formula & symmetry & method & remark & mixing energy relative to AgNi4Sn and AgPd4Sn in the F-43m structure [meV/atom] \\
\hline
rhombohedral SnPd3NiAg & R3m, no. 160 & DFT-r2SCAN & doubtful: the cell and its end members may not have kept one structure & -20.37 \\